DFT results

compound, system, method, remark, mean reaction energy between zero coverage and this coverage [eV]
Al(111) + 10.9 O/nm² (adsorbed on the bare surface), "reaction H2O(g) → O(surface) + H2(g), lateral cell area of 0.83 nm²", rev-vdW-DF2//r2SCAN+rVV10, r2SCAN+rVV10 missed its lab check, -2.34